Computed values

## HCOO adsorbed on Ir(111) precovered with 2.9 PF3 per nm², 1.03 nm² cell
rev-vdW-DF2 results
nearest surface Ir distance from adsorbate O: 2.11 Å
O–C bond length in the adsorbate: 1.27 Å
C–H bond length in the adsorbate: 1.10 Å